Relaxed structures from a DFT study of Al(CH3)2Cl adsorbed on Al-terminated γ-TiAl(110) precovered with 6.6 I per nm²

They can include metastable forms and reference structures, such as a clean host or a free molecule. Learned potentials proposed many of the starting structures, and made any amorphous part.

A slab (Al49C2ClH6I9Ti36), relaxed in rev-vdW-DF2 with the first 48 atoms held:
103
Lattice="12.1905 0 0 -4.0635 11.2331 0 0 0 30" pbc="T T F"
Al 0 1.404 6
Al 4.064 1.404 6
Al 8.127 1.404 6
Al 0 4.212 6
Al 4.064 4.212 6
Al 8.127 4.212 6
Al 0 7.021 6
Al 4.064 7.021 6
Al 8.127 7.021 6
Al 0 9.829 6
Al 4.064 9.829 6
Al 8.127 9.829 6
Ti 2.032 0 7.404
Ti 6.095 0 7.404
Ti 10.159 0 7.404
Ti 2.032 2.808 7.404
Ti 6.095 2.808 7.404
Ti 10.159 2.808 7.404
Ti -2.032 5.617 7.404
Ti 2.032 5.617 7.404
Ti 6.095 5.617 7.404
Ti -2.032 8.425 7.404
Ti 2.032 8.425 7.404
Ti 6.095 8.425 7.404
Al 0 1.404 8.808
Al 4.064 1.404 8.808
Al 8.127 1.404 8.808
Al 0 4.212 8.808
Al 4.064 4.212 8.808
Al 8.127 4.212 8.808
Al 0 7.021 8.808
Al 4.064 7.021 8.808
Al 8.127 7.021 8.808
Al 0 9.829 8.808
Al 4.064 9.829 8.808
Al 8.127 9.829 8.808
Ti 2.032 0 10.212
Ti 6.095 0 10.212
Ti 10.159 0 10.212
Ti 2.032 2.808 10.212
Ti 6.095 2.808 10.212
Ti 10.159 2.808 10.212
Ti -2.032 5.617 10.212
Ti 2.032 5.617 10.212
Ti 6.095 5.617 10.212
Ti -2.032 8.425 10.212
Ti 2.032 8.425 10.212
Ti 6.095 8.425 10.212
Al 0.004 1.361 11.624
Al 4.045 1.379 11.598
Al 8.117 1.494 11.61
Al 4.031 4.201 11.606
Al 0.053 7.004 11.608
Al 4.054 7.008 11.602
Al 0.011 9.811 11.627
Al 4.051 9.852 11.586
Al 0.027 4.192 11.656
Al 8.119 4.252 11.709
Al 8.111 7.02 11.743
Al 8.109 9.802 11.718
Ti 6.127 0.065 12.918
Ti 10.03 0.079 12.963
Ti 2.044 2.666 13.027
Ti 5.961 2.848 12.966
Ti 2.066 5.582 13.025
Ti -1.904 5.68 13.008
Ti -1.893 8.328 13.023
Ti 2.048 8.419 12.964
Ti 5.976 8.433 13.047
Ti 10.227 2.855 13.053
Ti 5.968 5.606 13.132
Ti -1.98 11.129 13.093
Al -0.038 1.309 14.339
Al 4.131 1.372 14.424
Al 8.039 1.448 14.388
Al 3.965 9.916 14.416
Al 3.876 4.141 14.491
Al 0.306 6.999 14.543
Al 3.942 7.021 14.465
Al 0.602 9.854 14.676
Al 0.641 4.127 14.798
Al 6.949 9.945 15.048
Al 6.968 7.084 15.131
Al 6.481 4.28 15.422
I 10.111 4.409 15.403
I -2.332 9.526 15.426
I 3.9 8.578 16.844
I 4.555 0.082 16.982
I 7.669 2.373 16.984
Cl 0.961 3.483 17.066
I 4.406 4.436 17.213
I 11.139 0.073 17.285
I 0.054 7.186 17.384
I 7.822 6.877 17.563
H 9.911 4.361 18.557
Al 0.264 4.886 18.792
C -1.515 4.293 19.344
H 2.606 5.689 19.555
H 10.714 3.243 19.679
C 1.779 5.121 20.004
H 10.324 4.897 20.196
H 2.179 4.149 20.336
H 1.452 5.666 20.905

A slab (Al48I9Ti36), relaxed in rev-vdW-DF2 with the first 48 atoms held:
93
Lattice="12.1905 0 0 -4.0635 11.2331 0 0 0 30" pbc="T T F"
Al 0 1.404 6
Al 4.064 1.404 6
Al 8.127 1.404 6
Al 0 4.212 6
Al 4.064 4.212 6
Al 8.127 4.212 6
Al 0 7.021 6
Al 4.064 7.021 6
Al 8.127 7.021 6
Al 0 9.829 6
Al 4.064 9.829 6
Al 8.127 9.829 6
Ti 2.032 0 7.404
Ti 6.095 0 7.404
Ti 10.159 0 7.404
Ti 2.032 2.808 7.404
Ti 6.095 2.808 7.404
Ti 10.159 2.808 7.404
Ti -2.032 5.617 7.404
Ti 2.032 5.617 7.404
Ti 6.095 5.617 7.404
Ti -2.032 8.425 7.404
Ti 2.032 8.425 7.404
Ti 6.095 8.425 7.404
Al 0 1.404 8.808
Al 4.064 1.404 8.808
Al 8.127 1.404 8.808
Al 0 4.212 8.808
Al 4.064 4.212 8.808
Al 8.127 4.212 8.808
Al 0 7.021 8.808
Al 4.064 7.021 8.808
Al 8.127 7.021 8.808
Al 0 9.829 8.808
Al 4.064 9.829 8.808
Al 8.127 9.829 8.808
Ti 2.032 0 10.212
Ti 6.095 0 10.212
Ti 10.159 0 10.212
Ti 2.032 2.808 10.212
Ti 6.095 2.808 10.212
Ti 10.159 2.808 10.212
Ti -2.032 5.617 10.212
Ti 2.032 5.617 10.212
Ti 6.095 5.617 10.212
Ti -2.032 8.425 10.212
Ti 2.032 8.425 10.212
Ti 6.095 8.425 10.212
Al 0.005 1.384 11.63
Al 4.05 1.358 11.611
Al 8.124 1.485 11.604
Al 4.042 4.19 11.606
Al 0.037 7.014 11.649
Al 4.072 7.015 11.6
Al 4.071 9.853 11.59
Al 0.037 4.209 11.666
Al 8.107 4.248 11.686
Al 8.091 7.003 11.694
Al 0.008 9.803 11.656
Al 8.106 9.802 11.68
Ti 6.16 0.047 12.927
Ti -2.016 8.332 12.931
Ti 10.072 0.096 12.956
Ti 2.07 2.64 13.042
Ti 5.976 2.833 12.972
Ti 10.189 2.89 13.029
Ti -1.988 5.642 12.986
Ti 2.12 5.629 13.014
Ti 2.088 8.437 13.008
Ti 6.022 8.43 13.038
Ti 5.977 5.598 13.144
Ti -2.041 11.107 13.12
Al 4.15 1.324 14.401
Al -0.026 1.385 14.412
Al 8.075 1.438 14.379
Al 4.052 9.921 14.422
Al 3.876 4.126 14.477
Al 0.492 4.207 14.482
Al 4.021 7.044 14.464
Al 0.944 9.87 14.906
Al 7.244 9.915 14.892
Al 1.024 7.015 15.004
Al 6.988 7.085 15.134
I -2.146 9.328 15.443
Al 6.429 4.313 15.455
I 10.207 4.526 15.479
I 4.079 8.679 16.886
I 7.681 2.44 16.965
I 4.612 0.032 17.123
I 11.441 0.331 17.058
I 4.244 4.377 17.21
I 0.435 6.814 17.499
I 7.795 6.848 17.586
